diamond cubic Si in Fd-3m, Ag on Si's site, charge -1, spin 1, about C3v symmetry, nucleus: Si with 4 Si at 2.36 Å, 5.94 Å from the atom with the most spin, mean of 6 alike; r²SCAN on HSE06 geometries (remark: the ground state is unsure; the isotropic part lacks core polarization); Si-29 contact hyperfine constant: -15.0 MHz; ²⁹Si anisotropic HFCC A_aniso (A∥ = A_iso + 2A_aniso): -2.20 MHz